First-principles data

r²SCAN predicts that Rb2Na2TiO4 (rubidium sodium titanium oxide) (I-42m, No. 121) has a volume of 21 Å^3/atom. r2SCAN+rVV10 predicts that AgHg2GaTe4 (silver mercury gallium telluride) (I-42m, No. 121) has a magnetization M of 0.0 Bohr magnetons per atom.